a 4-layer stack of WSe2 in AbA BcB AbA BcB stacking (sites lettered from the bottom, anions in capitals, doped by two symmetric gates, carriers at 300 K, atoms held fixed) was studied in DFT-LDA (remark: not checked against measurements), where its carrier fraction in layer 3 (counted from the bottom) at 1×10¹³ cm⁻² electron doping equals 0.37, its carrier fraction in layer 4 (counted from the bottom) at 1×10¹³ cm⁻² electron doping equals 0.15, its carrier fraction in layer 1 (counted from the bottom) at 3×10¹³ cm⁻² electron doping equals 0.23, its carrier fraction in layer 2 (counted from the bottom) at 3×10¹³ cm⁻² electron doping equals 0.26, its carrier fraction in layer 3 (counted from the bottom) at 3×10¹³ cm⁻² electron doping equals 0.33 and its carrier fraction in layer 4 (counted from the bottom) at 3×10¹³ cm⁻² electron doping equals 0.18.